Simulation summary

Within rev-vdW-DF2 on r²SCAN+rVV10 geometries, one Ta adatom on free-standing monolayer 1H-MoS2 with three vacant S columns around one ring (remark: not checked against measurements; leaving the opening costs more) is found to have a ΔE‡ for passage through the sheet, relative to the landing site of 2.16 eV and a penetration barrier through the sheet from the most stable site of 2.11 eV. Within rev-vdW-DF2 on r²SCAN+rVV10 geometries, one Ag atom on a perfect, vacancy-free 1T-HfSe2 ML sheet (freestanding) (remark: not checked against measurements; may not be converged) is found to have a ΔE‡ for passage through the sheet, relative to the landing site of 2.14 eV. one Pb atom on a perfect, vacancy-free 1T-ZrS2 ML sheet (freestanding) was studied in rev-vdW-DF2 on r²SCAN+rVV10 geometries (remark: not checked against measurements; may not be converged; assumes that the spin changes freely), where its ΔE‡ for passage through the sheet, relative to the landing site equals 4.32 eV. Within RPBE on r²SCAN+rVV10 geometries, one Fe atom on a free-standing trigonal-prismatic (1H) MoSe2 monolayer missing one Se atom from its upper face (remark: not checked against measurements) is found to have a top-to-bottom penetration barrier (E_b) from the as-landed adsorbed state of 2.53 eV and a penetration barrier from below, relative to the landing site of 0.70 eV. Within r²SCAN+rVV10, one K atom on free-standing monolayer 1H-MoS2 with Nb in place of one Mo (remark: not checked against measurements) is found to have a ΔE‡ for passage through the sheet, relative to the landing site of 11.97 eV. Within rev-vdW-DF2, single Nb atom on free-standing monolayer 1H-TaS2 with a single Ta vacancy (remark: not checked against measurements; the atom falls into the opening, which then holds it; a hop in from further out wasn't calculated; leaving the opening costs more) is found to have a ΔE‡ for passage through the sheet, relative to the landing site of 0.00 eV. Within RPBE on r²SCAN+rVV10 geometries, a single Mg atom on free-standing graphene with a three-atom vacancy (remark: not checked against measurements; leaving the opening costs more) is found to have a ΔE‡ for passage through the sheet, relative to the landing site of 0.53 eV. one vanadium atom on a free-standing graphene sheet with a double-vacancy defect was studied in rev-vdW-DF2 on r²SCAN+rVV10 geometries (remark: not checked against measurements; leaving the opening costs more), where its ΔE‡ for passage through the sheet, relative to the landing site equals 0.98 eV. Within HSE06+rVV10 on r²SCAN+rVV10 geometries, one Zr atom on free-standing pristine monolayer 1H-WS2 (remark: not checked against measurements; assumes that the spin changes freely) is found to have a ΔE‡ for passage through the sheet, relative to the landing site of 3.14 eV. Within RPBE on r²SCAN+rVV10 geometries, one Ir atom on free-standing monolayer h-BN with a single N vacancy (remark: not checked against measurements; leaving the opening costs more) is found to have a top-to-bottom penetration barrier (E_b) from the as-landed adsorbed state of 4.24 eV and a penetration barrier from below, relative to the landing site of 4.24 eV. Within rev-vdW-DF2 on r²SCAN+rVV10 geometries, one bismuth atom on an unsupported 1T-phase ZrS2 monolayer with one sulfur vacancy on the upper side (remark: not checked against measurements; may not be converged) is found to have a top-to-bottom penetration barrier (E_b) from the as-landed adsorbed state of 3.47 eV and a penetration barrier from below, relative to the landing site of 3.47 eV. a lone nickel (Ni) atom on free-standing pristine monolayer h-BN, lattice stretched 2% in both in-plane directions was studied in rev-vdW-DF2 on r²SCAN+rVV10 geometries (remark: not checked against measurements), where its ΔE‡ for passage through the sheet, relative to the landing site equals 4.99 eV. Within HSE06+rVV10 on r²SCAN+rVV10 geometries, Bi adatom on free-standing graphene with a H-passivated six-atom pore (one ring missing), one H on each of the 6 rim atoms (remark: not checked against measurements; assumes that the spin changes freely) is found to have a ΔE‡ for passage through the sheet, relative to the landing site of 1.86 eV. Within rev-vdW-DF2 on r²SCAN+rVV10 geometries, Nb adatom on free-standing 1L 1H-WS2 with a V_W + 3V_S defect complex of adjacent sites, cut from the upper face (remark: not checked against measurements; leaving the opening costs more) is found to have a top-to-bottom penetration barrier (E_b) from the as-landed adsorbed state of 0.02 eV and a penetration barrier from below, relative to the landing site of 0.81 eV. one Sc atom on a perfect, vacancy-free 1T-PtSe2 ML sheet (freestanding) was studied in RPBE on r²SCAN+rVV10 geometries (remark: not checked against measurements; may not be converged; a trap on the path costs more to leave), where its ΔE‡ for passage through the sheet, relative to the landing site equals 0.24 eV. Na adatom on substrate-free graphene with a nanopore of four missing atoms (one C and its three nearest neighbours) was studied in r²SCAN+rVV10 (remark: not checked against measurements; leaving the opening costs more), where its ΔE‡ for passage through the sheet, relative to the landing site equals 0.73 eV. Within rev-vdW-DF2, isolated Sb atom on a suspended pristine 1H-TaS2 monolayer (remark: not checked against measurements) is found to have a ΔE‡ for passage through the sheet, relative to the landing site of 4.98 eV. Within RPBE on r²SCAN+rVV10 geometries, one zinc atom on a free-standing graphene sheet with a double-vacancy defect (remark: not checked against measurements; a trap on the path costs more to leave) is found to have a ΔE‡ for passage through the sheet, relative to the landing site of 0.91 eV. h-BN monolayer, free-standing, with a 21.8° tilt grain boundary of 5- and 7-membered rings with like-atom B-B bonds, and one Nb atom was studied in r²SCAN+rVV10 (remark: not checked against measurements; assumes that the spin changes freely), where its top-to-bottom penetration barrier (E_b) from the as-landed adsorbed state equals 2.78 eV and its penetration barrier from below, relative to the landing site equals 2.69 eV. Within HSE06+rVV10 on r²SCAN+rVV10 geometries, one Ag atom on free-standing graphene with a divacancy whose 4 rim atoms are replaced by N and O in turn (remark: not checked against measurements) is found to have a ΔE‡ for passage through the sheet, relative to the landing site of 1.40 eV. Fe adatom on a free-standing 1T-PtSe2 monolayer with a nearest-neighbour Se divacancy across the layer, one vacancy in the top and one in the bottom face was studied in rev-vdW-DF2 on r²SCAN+rVV10 geometries (remark: not checked against measurements; leaving the opening costs more), where its ΔE‡ for passage through the sheet, relative to the landing site equals 0.64 eV. Within RPBE on rev-vdW-DF2 geometries, Cs/1H-TaS2 free-standing monolayer with one S2 double vacancy, both S atoms of a column removed (one Cs atom) (remark: not checked against measurements) is found to have a ΔE‡ for passage through the sheet, relative to the landing site of 5.64 eV. one Y atom on a perfect, vacancy-free 1T-SnS2 ML sheet (freestanding) was studied in rev-vdW-DF2 on r²SCAN+rVV10 geometries (remark: not checked against measurements; a lower path may be missing; a trap on the path costs more to leave), where its ΔE‡ for passage through the sheet, relative to the landing site equals 1.80 eV. one Co atom on free-standing graphene with a six-atom hole (one ring) whose 6 rim atoms each carry one H was studied in HSE06+rVV10 on r²SCAN+rVV10 geometries (remark: not checked against measurements; assumes that the spin changes freely), where its ΔE‡ for passage through the sheet, relative to the landing site equals 1.13 eV.